DFT results

rev-vdW-DF2 gives the reaction WF2* → WF* + F* on W(110) a W-F bond length in the transition state (breaking bond) of 2.59 Å, an absolute value of the transition-state imaginary frequency, frozen slab of 108 cm-1, a net Bader charge on the adsorbate in the activated complex of -0.63 e and a ZPE difference between transition state and initial state of -0.02 eV. RPBE-D3//r2SCAN+rVV10 gives W(NtBu)2(NMe2)2 adsorbed on bare monoclinic HfO2(-111) (molecular adsorption, coverage 0.57 nm⁻²) (remark: not checked against measurements) an Ead (negative values indicate attraction to the surface) of -2.31 eV.